DFT results

Q: What does MS0 give for the (11-20) surface plane of AlVW (P3m1) (10.8 Å thick) (remark: doubtful: it includes the strain energy of another functional's geometry)?
A: The surface formation energy is 2.7 J m-2.

Task: estimate the LDA result for the (0001) surface plane of MoRu2 (P63/mmc) (6.5 Å thick).
Answer: surface formation energy 2.8 J m-2

Q: What does GGA-PBEsol give for the (11-20) surface plane of Ge2HgS2 (R-3m) (5.4 Å thick)?
A: The surface formation energy is 0.3 J m-2.

Task: estimate the HSE12s result for the (11-20) surface plane of Ca2Si2SrZn2 (R-3m) (8.3 Å thick) (remark: doubtful: it includes the strain energy of another functional's geometry).
Answer: surface formation energy 0.9 J m-2

Q: What does HSE06 give for the (110) surface plane of AlC2Hf (P4/mmm) (6.8 Å thick) (remark: doubtful: it includes the strain energy of another functional's geometry)?
A: The surface formation energy is 1.3 J m-2.

Task: estimate the r²SCAN result for the (001) surface plane of Hf2Ir (I4/mmm) (15.6 Å thick).
Answer: surface formation energy 2.2 J m-2

Q: What does PET-MAD-S 1.6 (machine-learned potential) give for the (10-11) surface of Ta3Mo4 (R-3m) (11.4 Å film)?
A: The surface formation energy is 3.4 J m-2.

Task: estimate the GGA-PBEsol result for the (100) surface plane of Co2MoPt (I-4m2) (7.3 Å thick).
Answer: surface formation energy 3.0 J m-2

Task: estimate the GGA-PBEsol result for the (11-20) surface plane of lanthanum iron oxide (R-3c) (5.4 Å thick).
Answer: surface formation energy 0.9 J m-2

Q: What does vdW-DF-cx give for the (100) surface plane of strontium selenite (Pnma) (6.2 Å thick) (remark: doubtful: it includes the strain energy of another functional's geometry)?
A: The surface formation energy is 0.5 J m-2.

Task: estimate the BEEF-vdW result for the (001) surface plane of CoPdY4 (C2/c) (10.2 Å thick) (remark: doubtful: it includes the strain energy of another functional's geometry).
Answer: surface formation energy 1.1 J m-2

Q: What does PET-OMat-S (machine-learned potential) give for the (11-20) surface of VFe4AlSi2 (R-3m) (5.9 Å film)?
A: The surface formation energy is 2.3 J m-2.